First-principles data

According to PW6B95-D3(BJ)//ωB97X-D3(BJ), an intermediate of the gas-phase reaction Mo(MeCp)(CO)2(NO) + Si(NH2)4 → Mo(NH2)(CO)2(NO) + Si(NH2)3(cyclo[C(CH3)CHCHCHCH]) (singlet, with both the old and the new bonds; second reactant: a molecular model of an amino group; surface modeled: silicon nitride) (remark: not checked against measurements) has a H(298 K) − ΣH(free reactants, 298 K) of 126.2 kJ/mol. At the r²SCAN-D4//ωB97X-D3(BJ) level, an intermediate in the gas-phase ligand metathesis CuI + Zn(C2H5)2 → Cu(C2H5) + Zn(C2H5)I (spin singlet, new bonds made and old ones not yet broken, off-path) (remark: not checked against measurements) shows a H(298 K) − ΣH(free reactants, 298 K) of -139.7 kJ/mol. According to ωB97M-V//ωB97X-D3(BJ), the product complex of the gas-phase silylation Nb((CH3)3CN)(N(CH3)2)3 + Si2H6 → Nb((CH3)3CN)(N(CH3)2)2(SiH3) + SiH3N(CH3)2 (singlet) (remark: not checked against measurements) has a H(298 K) − ΣH(free reactants, 298 K) of -12.6 kJ/mol. At the ωB97M-V//ωB97X-D3(BJ) level, the gas-phase VCl4···Al(CH3)3 adduct formed prior to ligand exchange to V(CH3)Cl3 and Al(CH3)2Cl (calculated as a doublet) (remark: not checked against measurements) shows a H(298 K) − ΣH(free reactants, 298 K) of -22.2 kJ/mol. According to ωB97M-V//ωB97X-D3(BJ), the pre-reaction complex of the gas-phase protolysis SiH3N(CH3)2 + HCl → SiH3Cl + HN(CH3)2 (in the singlet electronic state) (remark: not checked against measurements) has a H(298 K) − ΣH(free reactants, 298 K) of -30.2 kJ/mol. According to PW6B95-D3(BJ)//ωB97X-D3(BJ), the product complex of the gas-phase silylation Mo((CH3)3CN)2(N(CH3)2)2 + SiH4 → Mo((CH3)3CN)2(N(CH3)2)(SiH3) + HN(CH3)2 (in the singlet electronic state) (remark: not checked against measurements) has a H(298 K) − ΣH(free reactants, 298 K) of -10.4 kJ/mol. According to PW6B95-D3(BJ)//ωB97X-D3(BJ), an intermediate of the gas-phase ligand exchange Ni(CH2CHCH2)Cp + Al(CH3)2Cl → NiCpCl + Al(CH2CHCH2)(CH3)2 (spin singlet, original and newly formed bonds coexisting) (remark: not checked against measurements; spin-contaminated) has a H(298 K) − ΣH(free reactants, 298 K) of -36.6 kJ/mol. At the PW6B95-D3(BJ)//ωB97X-D3(BJ) (ωB97X-V for some structures) level, the product complex of the gas-phase ligand exchange MoF5 + Al(CH3)2Cl → MoClF4 + Al(CH3)2F (doublet) (remark: not checked against measurements) shows a H(298 K) − ΣH(free reactants, 298 K) of -173.6 kJ/mol.